Calculated properties

Al4Te2SeS (space group #156)
functional: MACE-MPA-0+D3(BJ) (machine-learned potential)
atomic volume: 26 Å^3/atom